DFT results

A surface Mo atom (bonded to 10 Mo, and to C and Pt of the adsorbate; level with the adsorbate-free surface's top heavy atom) beside intact adsorbed Pt(MeCp)Me3 on bare Mo(110) (coverage 0.89 per nm²) was studied in RPBE ΔSCF on r²SCAN+rVV10 geometries (remark: its lab check passed, but had no case like this; partly dissociated, with a bond stretched by over 18%), where its E$_{B}$(Mo 3d5/2) (E$_{F}$ = 0, calibrated to one experimental line) equals 227.83 eV and its XPS chemical shift of Mo 3d5/2 from the substrate component equals -0.06 eV.